First-principles data

r2SCAN+rVV10 with HSE06 band edges run on tetragonal AuBr(001)/hexagonal MoSe2(0001) finished: valence-band offset (AuBr minus MoSe2) = -0.488 eV, conduction-band offset (AuBr minus MoSe2) = 0.615 eV
r2SCAN meta-GGA run on Sc2CoCuSn2 (Pmc21) finished: average volume per atom = 18.8 A^3/atom
r2SCAN+rVV10 with HSE06 band edges run on Pd(110) contact to 1L HfS2 (remark: this method failed a lab check: a barrier's change between two contacts, against spectra) finished: barrier height ΦBn = 0.585 eV, barrier height ΦBp = 1.47 eV
r2SCAN+rVV10 run on Os(0001)/AlF3(01−12) interface (remark: this method failed a lab check: a work of adhesion's change between two substrates) finished: ideal work of separation = 0.560 J m⁻², Wad (capped at 2γ_metal) = 0.563 J m⁻², angle of contact = 148 °
r2SCAN+rVV10 run on cubic CoSi2(111)/hexagonal BN(0001) interface finished: shortest interatomic distance across the interface = 3.46 Å, interfacial dipole energy = 0.487 eV
r2SCAN+rVV10 run on Fm-3m TiN(100) on R-3m B6P(10-11) (remark: this method failed a lab check: work of separation) finished: ideal work of separation = 1.77 J m⁻²
r2SCAN meta-GGA run on NbMn2Ni9 (P4/mmm) finished: K0 = 199 GPa
r2SCAN+rVV10 run on cubic PbSe(111)/hexagonal MoSe2(0001) interface finished: ideal work of separation = 0.271 J m⁻², shortest interatomic distance across the interface = 3.33 Å, interfacial dipole energy = -0.168 eV
r2SCAN+rVV10 with HSE06 band edges run on TiSi2(010) [Cmcm] contact to cubic Ca3SnO(110), coincidence cell 2 (remark: this method failed a lab check: a barrier's change between two metals on one substrate) finished: barrier height ΦBn = 0.776 eV, barrier height ΦBp = -0.536 eV
r2SCAN+rVV10 run on hexagonal Mg(0001)/cubic Nb3Pt(111) interface finished: ideal work of separation = 2.63 J m⁻², shortest interatomic distance across the interface = 2.52 Å, Φ(Mg) − Φ(Nb3Pt) = -0.113 eV
r2SCAN+rVV10 run on hexagonal Re(0001)/orthorhombic LaFeO3(110) interface (remark: this method failed a lab check: work of separation) finished: ideal work of separation = 1.59 J m⁻²
r2SCAN+rVV10 with HSE06 band edges run on Pm-3m Sr3BiN(110) on Fm-3m SrF2(110) finished: valence-band offset (Sr3BiN minus SrF2) = 7.53 eV, conduction-band offset (Sr3BiN minus SrF2) = -0.814 eV
r2SCAN+rVV10 with HSE06 band edges run on hexagonal Os(0001) contact to tetragonal AlInAs2(100) [zincblende (110)], coincidence cell 2 (remark: this method failed a lab check: a barrier's change between two metals on one substrate) finished: barrier height ΦBn = 0.850 eV, barrier height ΦBp = 0.548 eV
r2SCAN+rVV10 run on cubic SnF3(100)/cubic BaZrO3(100) interface finished: ideal work of separation = 1.47 J m⁻², shortest interatomic distance across the interface = 2.03 Å, interfacial dipole energy = 3.61 eV
r2SCAN with HSE06 band edges run on GaAs(100) covered by PdIn (remark: this method failed a lab check: a barrier's change between two contacts on one III–V crystal; this method failed a lab check: a barrier's change between two nitrides or other such compounds on Si or Ge) finished: barrier height ΦBn = 0.704 eV, barrier height ΦBp = 0.521 eV
r2SCAN+rVV10 run on trigonal Ti2O(0001)/cubic ScPd3(111) interface, coincidence cell 3 finished: ideal work of separation = 4.78 J m⁻², shortest interatomic distance across the interface = 2.68 Å, Φ(Ti2O) − Φ(ScPd3) = 0.217 eV
r2SCAN meta-GGA run on Ni4SnAs3 (P-6m2) finished: ρ = 8.12 g/cm^3, decomposition energy ΔEd (compound minus competing phases) = 31 meV per atom, cohesive energy Ec = 4.07 eV/atom, density of states at the Fermi level = 0.44 per eV per atom
r2SCAN+rVV10 run on cubic Al(111)/tetragonal KAgO(101) interface finished: shortest interatomic distance across the interface = 1.71 Å, interfacial dipole energy = 2.40 eV
HSE06 + spin-orbit coupling run on Zn0.25Cd0.75S/Ge on Ge0.90625Sn0.09375(110) finished: valence-band offset (Zn0.25Cd0.75S minus Ge) = -2.00 eV, calculated band gap Eg of Zn0.25Cd0.75S = 2.31 eV, calculated band gap Eg of Ge = 0.442 eV
r2SCAN+rVV10 run on cubic Al(111)/orthorhombic SrZnO2(001) interface (remark: this method failed a lab check: work of separation) finished: ideal work of separation = 1.55 J m⁻²
r2SCAN+rVV10 run on orthorhombic Cu3Al(100)/tetragonal WSi2(110) interface finished: ideal work of separation = 3.64 J m⁻², shortest interatomic distance across the interface = 2.50 Å, Φ(Cu3Al) − Φ(WSi2) = 0.634 eV
r2SCAN+rVV10 run on P-4m2 InGaAs2(001) [zincblende (100)] on P-42m AgIn5Se8(001) finished: ideal work of separation = 0.817 J m⁻², shortest interatomic distance across the interface = 2.51 Å, interfacial dipole energy = 0.0180 eV
r2SCAN+rVV10 with HSE06 band edges run on VTe2 contact to 1L PtSe2 (remark: this method failed a lab check: a barrier's change between two contacts, against spectra) finished: barrier height ΦBn = 0.817 eV, barrier height ΦBp = 0.924 eV
r2SCAN+rVV10 run on monoclinic GdTaO4(001)/hexagonal WSe2(0001) interface finished: ideal work of separation = 0.345 J m⁻², shortest interatomic distance across the interface = 3.07 Å, interfacial dipole energy = 0.113 eV
r2SCAN meta-GGA run on EuRuSi2 (P21/m) finished: ΔEf = -0.76 eV/atom
r2SCAN+rVV10 with HSE06 band edges run on MoS2 on MoTeS (remark: this method failed a lab check: barrier for holes) finished: valence-band offset (MoTeS minus MoS2) = 0.0121 eV
r2SCAN meta-GGA run on spinel ZnIn2O4 (Fd-3m) finished: net spin moment = 0.00 μ_B/atom
r2SCAN+rVV10 run on Fm-3m RbCl(110) on F-43m BeSe(110), fit 2 finished: ideal work of separation = 0.184 J m⁻², shortest interatomic distance across the interface = 3.39 Å, interfacial dipole energy = -0.440 eV
r2SCAN meta-GGA run on Tc3Zr–Al2O3 interface (remark: a learned potential made the glass; this method failed a lab check: effective work function on HfO₂) finished: WF_eff = 4.03 eV
r2SCAN+rVV10 run on cubic CoSi2(110)/orthorhombic NaAlF4(010) interface finished: shortest interatomic distance across the interface = 2.64 Å, interfacial dipole energy = 1.22 eV
r2SCAN+rVV10 run on cubic CoAl(110)/hexagonal AgCoO2(10-10) interface (remark: this method failed a lab check: work of separation) finished: ideal work of separation = 2.73 J m⁻²
r2SCAN+rVV10 run on cubic HfO2(110)/tetragonal BaTiO3(110) interface finished: ideal work of separation = 1.89 J m⁻², shortest interatomic distance across the interface = 1.87 Å, interfacial dipole energy = 0.458 eV